Simulation summary

pyroxene CaCoGe2O6; DFT-HSE06; calculated band gap: 3.39 eV
monoclinic Ag2ZrF7 (space group #15); DFT-r2SCAN; electron effective mass along the a axis: 1.8 m0; electron effective mass along [010]: 11 m0; electron effective mass perpendicular to the ab plane: 29 m0
monoclinic Ag4Zn7Al (space group #8); DFT-r2SCAN; d_NN(Ag–Zn): 2.53 Å; nearest-neighbour Zn–Zn distance: 2.60 Å; d_NN(Ag–Al): 2.69 Å; d_NN(Zn–Al): 2.69 Å
Ba3CoNb2O9 (space group P-3m1); GW (G0W0@r2SCAN); calculated band gap: 2.39 eV
tetragonal CaNbVIr2 (space group #119); DFT-r2SCAN; 3d-projected local density of states at the Fermi level per eV per calcium atom: 0.32; 4d-projected local density of states at the Fermi level per eV per niobium atom: 0.64; 3d-projected local density of states at the Fermi level per eV per vanadium atom: 1.12; 5d-projected local density of states at the Fermi level per eV per iridium atom: 0.20
La9MgIn2 (space group P4/mmm); DFT-r2SCAN; single-crystal elastic constant C11: 56.3 GPa; single-crystal elastic constant C12: 21.2 GPa; single-crystal elastic constant C13: 22.7 GPa; single-crystal elastic constant C33: 57.0 GPa; single-crystal elastic constant C44: 24.0 GPa; single-crystal elastic constant C66: 24.1 GPa
Hf2Cr4Ge5 (space group Ibam); DFT-r2SCAN; Ge 4p orbital occupancy per atom: 3.0; centroid of the occupied Ge 4p PDOS (E_F = 0): -3.82 eV
tetragonal Rb5Fe3O6 (space group #122); DFT-HSE06; calculated minimum vertical gap between the valence and conduction bands: 3.38 eV